Zn4Se3S (P-43m) by G0W0@r2SCAN, before the exciton -> theoretical G0W0 band gap without excitonic effects 2.94 eV
LiTi16C8As7 (P-6m2) by r2SCAN -> D_calc 5.44 g/cm^3, energy relative to competing phases 90 meV atom⁻¹, cohesion energy 5.86 eV atom⁻¹, N(EF) 0.52 per eV per atom
monoclinic Bi2InS4Cl (No. 12) by r2SCAN+rVV10 -> shear modulus G 28 GPa, Young's modulus E 71 GPa
Hf2AlN MAX phase, neutral vacancy on the N sublattice, under nitrogen-rich conditions by r2SCAN -> formation energy E_f 4.69 eV
(21-30)-oriented hexagonal Er3CuAl3Sn2 surface (No. 189) by r2SCAN -> surface formation energy 1.11 J/m²
tetragonal Ag2BeSnSe4 (No. 82) by r2SCAN+rVV10 -> magnetic moment per atom 0.00 Bohr magnetons per atom
monoclinic Hg2ZnTe3 (No. 9) by HSE06 with spin-orbit coupling where it matters, at 300 K -> m*_DOS,h (HSE06) 0.56 m_e
tetragonal In2TeS2 (No. 109) by HSEsol -> atomic volume 31.1 Å³/atom
Mn2Pd9Tl (P4/mmm), (001) surface by r2SCAN -> surface formation energy 1.16 J/m²
orthorhombic Sc4Ni3Ir (No. 47) by r2SCAN -> atomic volume 15.9 Å³/atom
Sr3Ga3Ge2NbO14 (P321) by HSE06 -> theoretical Eg^dir 5.23 eV
(0001)-oriented triclinic LaY7Cr8Te8O48 surface (No. 2) by r2SCAN+U -> surface formation energy 1.51 J/m²